DFT results

r2SCAN with semicore states gives an O atom (bonded to 2 In and 1 Ga at 1.85 to 2.11 Å) in amorphous InGaZnO₄ quenched at 3 K/ps (pristine, quenched model 4) (remark: such values missed their lab check; a learned potential made the glass) a NQCC C_Q for ¹⁷O of 5.08 MHz.
DD-r2SCAN gives Co on the Hf site (CoHf) in ordered Hf₀.₅Zr₀.₅O₂ [Pc] (total spin moment of 5 μB in the 0 charge state and 4 μB in the -1 charge state) (remark: the same atoms are lower as another defect; a real capture probably passes through an excited state; the host also self-traps holes; such barriers missed their lab check, and real ones can be far lower) a Marcus activation energy for hole capture by the defect in charge state -1 of 0.01 eV.
rev-vdW-DF2 gives an ordered monolayer of the alkene C4H8 (Si-H* + R-CH=CH2 → Si-CH2CH2R*, R = ethyl) on Si(111), with one H on each top Si atom (3.91 molecules per nm², 2 per cell) an average number of bonds to the surface of 1 per molecule and an average length of the bonds between the molecule's carbon and surface silicon of 1.92 angstrom.
scalar-relativistic r2SCAN predicts that an isolated pair of neutral Ti and Pd atoms (lowest electronic state found) has a highest occupied orbital eigenvalue ε_H at 0.25 Å of -4.24 eV, a highest occupied orbital eigenvalue ε_H at 0.3 Å of -7.34 eV, a highest occupied orbital eigenvalue ε_H at 0.35 Å of -6.47 eV, a highest occupied orbital eigenvalue ε_H at 0.4 Å of -5.21 eV, a highest occupied orbital eigenvalue ε_H at 0.45 Å of -2.34 eV and a highest occupied orbital eigenvalue ε_H at 0.5 Å of -2.70 eV.
GGA-PBEsol predicts that randomly distributed H interstitials in Al [Fm-3m] (2.9 for every 100 atomic sites of the perfect crystal) has a typical H–H NN distance of 5.52 angstrom, a typical shortest H–Al distance for each H atom of 1.86 angstrom and a typical Al–Al NN distance of 2.82 angstrom.
r²SCAN gives a Zn atom (bonded to 4 O; 2.89 Å from the defect) at an O vacancy holding one H (charge -1; as H on metal; the missing O was bonded to 1 Ga and 3 Zn; nearest metals Zn at 1.4 Å, Zn at 1.4 Å, Zn at 1.6 Å, Zn at 3.4 Å and Zn at 3.4 Å) in amorphous oxide with a metal composition of In:Ga:Zn = 1:3:6 (remark: such values missed their lab check; a learned potential made the glass; metals trap two of the electrons, and in HSE06 such forms are almost never as stable as charge +1; the sign means little, as η is near 1) a C_Q (e²qQ/h) of ⁶⁷Zn of 35.5 MHz and an electric field gradient asymmetry parameter of 0.94.
LAK + Boltzmann transport with a constant mean free path gives CuPbY [P6₃mc] (r2SCAN-optimized geometry) (remark: the same calculation in r2SCAN missed its lab check; the mean Hall coefficient's sign depends on the scattering that is assumed; so anisotropic that a polycrystal's value can lie far from the mean) an ordinary low-field Hall coefficient R_H for B ∥ a at 295 K (negative for electrons) of -34.3 ×10⁻¹⁰ m³/C, a normal Hall coefficient at 295 K in a weak magnetic field parallel to c (negative for n-type conduction) of 7.53 ×10⁻¹⁰ m³/C and a direction-averaged ordinary low-field Hall coefficient R_H at 295 K (negative for electrons) of -20.4 ×10⁻¹⁰ m³/C.
scalar-relativistic CCSD(T) predicts that the selenium–tellurium neutral-atom pair in isolation (ΔE = E_pair − ΣE_atom, lowest electronic state identified) (remark: not checked against measurements) has an interatomic potential at 0.35 Å of 7121.3 eV, an interatomic potential at 0.8 Å of 533.8 eV, an interatomic potential at 0.9 Å of 327.4 eV, an interatomic potential at 1 Å of 206.9 eV, an interatomic potential at 1.1 Å of 134.7 eV and an interatomic potential at 1.2 Å of 89.36 eV.
harmonic transition-state theory on rev-vdW-DF2 predicts that loss of one F atom from adsorbed Al(C₂H₅)₃F to the surface, forming Al(C₂H₅)₃* and F*, on Al-terminated RuAl(100) (remark: this method missed its lab check on barriers; only an estimate, as no saddle converged) has a decadic logarithm of the forward rate coefficient in s⁻¹ at 200 °C of 5.3, a decadic logarithm of the forward rate coefficient in s⁻¹ at 300 °C of 6.2, a decadic logarithm of the forward rate coefficient in s⁻¹ at 400 °C of 6.8 and a log10 of the reverse rate constant in s⁻¹ at 300 °C, per site at unit coverages of 8.0.
DFT-LDA predicts that polar orthorhombic (space group No. 29, Pca2_1) ZrO₂ containing Mo on 12.5% of cation sites and compensating cation-site vacancies on 6.25% of cation sites (zero external stress, one Zr₂₆Mo₄O₆₄ SQS supercell, one domain, index 1 for the long axis and 3 for the polar axis, pointing along P relative to fluorite) (remark: not checked against measurements; uncertain, as one strain is very soft; functionals disagree widely) has a d33 piezoelectric coefficient of -1.8 pm/V.
PBE0-D3(BJ) predicts that gaseous LaCp2(iBu) has a permanent electric dipole moment of 2.55 D, a HOMO level of -5.48 eV, a computed E_gap (HOMO-LUMO) of 4.28 eV, a ZPVE of 750.1 kJ/mol, an entropy at 298 K and standard pressure of 556 J/(mol K) and a harmonic wavenumber of the most intense infrared absorption of 784 cm⁻¹.
PBE0-D3(BJ)//ωB97X-D3(BJ) predicts that gas-phase negative ion formation via e⁻ + ZrHCl₂ → ZrHCl + Cl⁻ (remark: not checked against measurements) has a thermochemical threshold at 0 K of 1.74 eV.
r2SCAN ΔSCF gives an Al atom (bonded to 8 Ti at 2.65 to 2.92 Å; in the electrode's outer plane) in a stack of amorphous HfO2 between Ti3AlC(001) electrodes (remark: atoms' shifts narrowly missed their lab check; one small model of the interface; the stack's own moments are left out; the frozen core made Al's shifts 12% off in test molecules) a shift in Al 2p binding energy from its average over the electrode's interior aluminum atoms of -0.40 eV.
r²SCAN gives Be on C's site in 4H-SiC [P63mc] (on the quasi-cubic site of C, net spin 0 μB at charge +2 and 1 μB at charge +1, in a metastable form at charge +1) (remark: it has rearranged away from the named sites; one charge is never the lowest (negative U)) a configuration coordinate displacement ΔQ for the +2/+1 transition of 1.63 amu^½ Å and a largest atom displacement on changing charge state, +2/+1 of 0.18 angstrom.
LAK with a full core hole on r2SCAN geometries gives an O atom (neighbours Ga at 1.85 Å (which has 4 O), Zn at 1.91 Å (4 O), In at 2.15 Å (6 O)) in amorphous In-Ga-Zn oxide (In:Ga:Zn = 1:2:1) (defect-free, quenched sample 1, 1 eV broadening, energy scale calibrated to ZnO's measured peak) (remark: not checked against measurements; a learned potential made the glass) a σ_peak (O K-edge absorption, 1st of 3 peaks) of 1.38 Mb, a peak absorption cross section at the oxygen K edge (2nd peak out of 3) of 0.93 Mb and an O K-edge absorption cross section at the 3rd of 3 peaks of 0.37 Mb.
r2SCAN+rVV10//rev-vdW-DF2 gives the reaction RuO(tmm)* → RuO* + tmm* on Ru(10-15) (tmm: trimethylenemethane) (remark: this method puts whole depositions too far uphill) a reaction energy with each species adsorbed separately of -0.03 eV.